Calculated properties

DFT (PBEsol) run on rhombohedral GaAl3As3Bi (No. 160) finished: elastic constant C44 = 30.20 GPa, highest zone-centre vibration of the computed cell = 355.8 cm⁻¹, Poisson's ratio (Hill average) = 0.268, longitudinal speed of sound in a polycrystal = 4.695 km/s, transverse speed of sound in a polycrystal = 2.642 km/s, elastic Debye temperature = 299.9 K
DFT (PBEsol) run on tetragonal ordered Ba0.5Sr0.5Se0.75Te0.25 (No. 139) finished: bulk modulus = 40 GPa
HSE06 hybrid DFT run on trigonal ordered In0.5Al1.5NAs (No. 156) finished: density of states within about 0.2 eV of the Fermi level = 0.050 states/eV per atom
DFT (PBEsol) run on cubic Rb2PoBr6 (No. 225), (111) slab, film thickness 18.7 Å finished: calculated smallest direct gap = 2.474 eV
v2-sregTM run on tetragonal Y2Pt3AuAl4 (No. 115), Pd substitutional on Pt (PdPt) (4-fold site), sublattice concentration 1/12 finished: density of states within about 0.4 eV of the Fermi level = 0.590 states/eV per atom
PET-OMAD-S (machine-learned potential) run on LaGaAl (P63/mmc), Ge substituting for Ga, 1 in 8 finished: substitution energy = -0.64 eV
DFT (PBEsol) run on tetragonal MgPt5Al2 (No. 139), (100) slab, film thickness 6.0 Å (remark: doubtful) finished: density of states within about 0.2 eV of the Fermi level = 0.564 states/eV per atom
DFT-LDA run on triclinic WSe6ICl6 (No. 2), S substitutional on Se (SSe) (site 3 of 3), sublattice concentration 1/12 finished: density of states within about 0.4 eV of the Fermi level = 0.555 states/eV per atom
MACE-MPA-0 (machine-learned potential) run on monoclinic Co2Ge3 (No. 15) finished: lowest optical phonon at the zone centre (negative if imaginary) = 57.72 cm⁻¹
DFT-LDA run on trigonal CaMg5P4 (No. 164), (11-20) slab, film thickness 8.4 Å finished: electron affinity = 3.39 eV
HSE06 hybrid DFT run on orthorhombic NiSn2 (No. 62), (010) slab, film thickness 8.0 Å finished: density of states within about 0.2 eV of the Fermi level = 0.422 states/eV per atom
HISS run on monoclinic Fe8Co2Si (No. 12), (100) slab, film thickness 6.9 Å finished: density of states within about 0.2 eV of the Fermi level = 0.237 states/eV per atom, spin polarisation near the Fermi level = -37.61 %, largest spin moment on one atom = 3.265 μB
HSE06 hybrid DFT run on rock-salt yttrium nitride (No. 225), Pt substitutional on Y (PtY), sublattice concentration 1/16 finished: calculated widest gap near the Fermi level = 0.478 eV, calculated gap between filled and empty levels = 0.000 eV, net spin moment of the cell = 1 μB, largest spin moment on one atom = 0.639 μB [experimental value: undoped YN (Fm-3m): band gap 1.5 eV]
r2SCAN meta-GGA run on orthorhombic Al3P2Sb (No. 44), neutral Al-site vacancy (VAl) (next to 2 P and 2 Sb), 54 atoms/cell finished: mean outward shift of the defect site's first shell of neighbours = -0.179 Å, largest shift of a host atom = 0.473 Å
PBEsol+DMFT run on Re6Fe6Al3Ga (Fmm2) finished: largest lasting moment of a d shell in the paramagnet = 2.152 μB, largest instantaneous moment of a d shell = 2.514 μB
HSE06 hybrid DFT run on tetragonal ordered Ba0.25Ca0.75Se (No. 123) finished: calculated band gap = 2.84 eV
DFT (PBEsol) run on Ti2TaCo3 (P4/mmm), (101) surface, 5.5 Å film finished: calculated band gap = 0.00 eV
SevenNet-0 (machine-learned potential) run on monoclinic Na2SiN2 (No. 12) (remark: doubtful) finished: bulk modulus = 39 GPa
HSE06 hybrid DFT run on hexagonal Y6AlSb2 (No. 189), neutral Y-site vacancy (VY) (11-fold site), 27 atoms/cell finished: density of states within about 0.4 eV of the Fermi level = 0.885 states/eV per atom
PET-OMAD-S (machine-learned potential) run on YCu4As2 (P42/mnm) finished: shear modulus (Hill average) = 42.84 GPa, Young's modulus (Hill average) = 114.0 GPa, elastic constant C11 = 166.2 GPa, elastic constant C12 = 94.21 GPa, elastic constant C13 = 70.71 GPa, elastic constant C33 = 204.1 GPa
r2SCAN meta-GGA run on HfTi2N (Cmmm), Si substituting for Ti, 1 in 18 finished: substitution energy = 1.79 eV
HSE06 hybrid DFT run on K2NaCrF6 (Fm-3m), (110) surface, 5.8 Å film finished: electron affinity = 1.64 eV
rev-vdW-DF2 run on monoclinic NiC2N2Se2 (No. 12) finished: energy of formation = 0.31 eV per atom
r2SCAN meta-GGA run on Y3Sc2AlN6 (C2/m), (010) surface, 4.9 Å film finished: surface energy = 2.79 J/m²
HSE06 hybrid DFT run on Ca2CdSb2 (Pnma), (001) surface, 8.7 Å film finished: electron affinity = 2.50 eV
r2SCAN+rVV10 run on monoclinic Sc2CoSi2 (No. 12), neutral Sc-site vacancy (VSc) (6-fold site), 30-atom supercell, referenced to the pure elements finished: defect formation energy = 3.32 eV
DFT (PBEsol) run on orthorhombic In2Ga2Al3Sb7 (No. 44), B substitutional on Al (BAl) (site 1 of 2), sublattice concentration 1/6 finished: substitution energy = 1.79 eV
HSE06 hybrid DFT run on orthorhombic zinc diphosphide (ZnP2) (No. 33), (100) slab, film thickness 4.6 Å finished: surface energy = 0.53 J/m²
DFT (PBEsol) run on LaGaBi2 (P6/mmm), Te substituting for Bi (next to 4 Bi and 4 La), 1 in 24 finished: density of states within about 0.4 eV of the Fermi level = 0.306 states/eV per atom
HSE06 hybrid DFT run on monoclinic Sr2PtI (No. 11), (010) slab, film thickness 8.9 Å (remark: doubtful: it includes the strain energy of another functional's geometry) finished: surface energy = 0.51 J/m²
EV93 run on hexagonal ScZrSnC (No. 186), (10-10) slab, film thickness 11.6 Å finished: work function = 2.94 eV
MS0 run on Ge4Si11C (Cm), neutral Ge vacancy (site 2 of 4), 32-atom cell, from the pure elements (remark: doubtful: it includes the strain energy of another functional's geometry) finished: defect formation energy = 3.47 eV